## amorphous InGaO_x (In/Ga = 1/1), O atom (bonded to 1 In and 2 Ga; to 2 In and 2 Ga without the defect; 2.22 Å from the defect) at interstitial H (charge -1; as a hydroxyl; nearest metals Ga at 2.4 Å, In at 2.6 Å, In at 2.7 Å, Ga at 2.8 Å and Ga at 2.9 Å)
HSE06 on r2SCAN geometries results
remark: such values missed their lab check; a learned potential made the glass; the structure isn't a minimum in HSE06; metals trap two of the electrons, and in HSE06 such forms are almost never as stable as charge +1; includes a lasting rearrangement of the glass
NQCC C_Q for ¹⁷O: -2.43 MHz

## amorphous In-Ga-Zn-O (In:Ga:Zn = 1:4:1), O atom (bonded to 1 In, 1 Ga and 1 Zn; to 1 In, 1 Ga and 2 Zn without the defect; 3.90 Å from the defect) at interstitial H (charge +1; as a hydroxyl; nearest metals Ga at 2.5 Å, Zn at 2.5 Å, In at 3.0 Å, Ga at 3.4 Å and In at 3.4 Å)
LAK on r2SCAN geometries results
remark: such values missed their lab check; a learned potential made the glass
NQCC C_Q for ¹⁷O: 5.02 MHz

## amorphous InZnO_x (In/Zn = 1/1), O atom (bonded to 4 In; 3.99 Å from the defect) at interstitial H (charge +1; as a hydroxyl; nearest metals Zn at 2.2 Å, Zn at 2.3 Å, In at 2.4 Å, Zn at 2.8 Å and In at 2.9 Å)
HSE06 on r2SCAN geometries results
remark: such values missed their lab check; a learned potential made the glass
NQCC C_Q for ¹⁷O: 2.61 MHz

## amorphous In-Ga-Zn-O (In:Ga:Zn = 2:1:1), O atom (bonded to 3 In and 1 Ga at 1.92 to 2.27 Å), pristine, quenched model 5
LAK on r2SCAN geometries results
remark: such values missed their lab check; a learned potential made the glass
NQCC C_Q for ¹⁷O: 3.59 MHz

## amorphous In-Ga-Zn-O (In:Ga:Zn = 4:2:3), O atom (bonded to 1 In, 1 Ga and 1 Zn; 2.75 Å from the defect) at an O vacancy holding one H (charge -1; as H on metal; the missing O was bonded to 3 In and 1 Zn; nearest metals In at 1.9 Å, In at 2.2 Å, In at 2.2 Å, In at 2.4 Å and Zn at 2.9 Å)
r²SCAN results
remark: such values missed their lab check; a learned potential made the glass; it may ionize in a larger cell; metals trap two of the electrons, and in HSE06 such forms are almost never as stable as charge +1
NQCC C_Q for ¹⁷O: 4.81 MHz
η (EFG): 0.44

## InGaZnO<sub>4</sub> (amorphous, low density, 4.75 g/cm³), O atom (bonded to 1 In and 2 Ga; 3.08 Å from the defect) at an O vacancy (charge 0; the missing O was bonded to 1 In, 1 Ga and 1 Zn; nearest metals In at 1.7 Å, Ga at 1.7 Å, Zn at 2.4 Å, Ga at 3.0 Å and Zn at 3.7 Å)
LAK on r2SCAN geometries results
remark: such values missed their lab check; a learned potential made the glass
NQCC C_Q for ¹⁷O: 4.26 MHz

## amorphous In-Ga-Zn oxide (In:Ga:Zn = 5:1:6), O atom (bonded to 2 In, 1 Ga and 1 Zn; 2.63 Å from the defect) at an O vacancy holding one H (charge -1; as H on metal; the missing O was bonded to 3 In; nearest metals In at 1.9 Å, In at 2.2 Å, In at 2.4 Å, In at 2.5 Å and Ga at 3.6 Å)
LAK on r2SCAN geometries results
remark: such values missed their lab check; a learned potential made the glass; it may ionize in a larger cell; metals trap two of the electrons, and in HSE06 such forms are almost never as stable as charge +1; includes a lasting rearrangement of the glass
NQCC C_Q for ¹⁷O: 1.73 MHz

## amorphous InZnO_x (In/Zn = 2/1), O atom (bonded to 3 In and 1 Zn; 2.79 Å from the defect) at interstitial H (charge +1; as a hydroxyl; nearest metals In at 2.6 Å, Zn at 2.6 Å, In at 2.7 Å, In at 3.1 Å and In at 3.2 Å)
HSE06 on r2SCAN geometries results
remark: such values missed their lab check; a learned potential made the glass; includes a lasting rearrangement of the glass
NQCC C_Q for ¹⁷O: -3.89 MHz

## amorphous InZnO_x (In/Zn = 1/2), O atom (bonded to 4 In; 3.68 Å from the defect) at interstitial H (charge -1; as a hydroxyl; nearest metals Zn at 2.3 Å, Zn at 2.4 Å, Zn at 2.5 Å, In at 2.8 Å and Zn at 3.0 Å)
HSE06 on r2SCAN geometries results
remark: such values missed their lab check; a learned potential made the glass; metals trap two of the electrons, and in HSE06 such forms are almost never as stable as charge +1
NQCC C_Q for ¹⁷O: 4.87 MHz

## amorphous In-Ga-Zn-O (In:Ga:Zn = 2:2:1), O atom (bonded to 1 In, 1 Ga and 2 Zn at 1.80 to 2.31 Å), pristine, quenched model 8
r2SCAN with semicore states results
remark: such values missed their lab check; a learned potential made the glass
NQCC C_Q for ¹⁷O: -3.41 MHz

## amorphous InGaO_x (In/Ga = 1/5), O atom (bonded to 3 Ga at 1.85 to 1.97 Å), pristine, quenched model 2
HSE06 on r2SCAN geometries results
remark: such values missed their lab check; a learned potential made the glass
NQCC C_Q for ¹⁷O: 7.57 MHz

## amorphous In-Ga-Zn-O (In:Ga:Zn = 1:1:4), O atom (bonded to 4 Zn at 1.92 to 2.06 Å), pristine, quenched model 4
r²SCAN results
remark: such values missed their lab check; a learned potential made the glass
NQCC C_Q for ¹⁷O: -2.14 MHz
η (EFG): 0.45

## amorphous In-Ga-Zn oxide (In:Ga:Zn = 1:3:6), O atom (bonded to 2 Ga and 1 Zn; 3.30 Å from the defect) at an O vacancy (charge +2; the missing O was bonded to 1 Ga and 3 Zn; nearest metals Zn at 2.1 Å, Ga at 2.3 Å, Zn at 2.5 Å, Zn at 2.6 Å and Zn at 3.1 Å)
HSE06 on r2SCAN geometries results
remark: such values missed their lab check; a learned potential made the glass; includes a lasting rearrangement of the glass
NQCC C_Q for ¹⁷O: 4.35 MHz

## amorphous In-Ga-Zn-O (In:Ga:Zn = 2:1:2), O atom (bonded to 3 In and 1 Ga at 2.14 to 2.28 Å), pristine, quenched model 4
r²SCAN results
remark: such values missed their lab check; a learned potential made the glass
NQCC C_Q for ¹⁷O: 3.03 MHz
η (EFG): 0.32

## amorphous In-Ga-Zn oxide (In:Ga:Zn = 3:1:1), O atom (bonded to 2 In and 2 Zn at 1.92 to 2.24 Å), defect-free, quenched sample 3
LAK on r2SCAN geometries results
remark: such values missed their lab check; a learned potential made the glass
NQCC C_Q for ¹⁷O: 2.01 MHz

## In<sub>2</sub>O<sub>3</sub> (amorphous), O atom (neighbours In at 2.06 Å (which has 6 O), In at 2.09 Å (5 O), In at 2.09 Å (5 O); 2.43 Å from the defect) at an O vacancy holding two H (charge 0; as two H on metals; the missing O was bonded to 4 In; nearest metals In at 1.8 Å, In at 2.4 Å, In at 2.5 Å, In at 3.1 Å and In at 3.7 Å)
HSE06 on r2SCAN geometries results
remark: such values missed their lab check; a learned potential made the glass; the sign means little, as η is near 1
NQCC C_Q for ¹⁷O: 3.55 MHz
η (EFG): 0.88